DFT results

Task: estimate the TASK result for interstitial oxygen near the interface between amorphous HfO2 and the underlying amorphous InGaZn4O7 (at a depth of 2.4 Å in amorphous HfO2 from interface 1, bonded to 3 Hf + 1 O for q = +2 and to 4 Hf for q = -2) (remark: one site in one model; one charge is only metastable; the glass itself may hold the carrier; the defect moves or rebonds away from this site; its depth differs with its charge; the same calculation in HSE06 missed its lab check).
Answer: E(+1/0) − E_V, with E_V of amorphous InGaZn4O7 -0.75 eV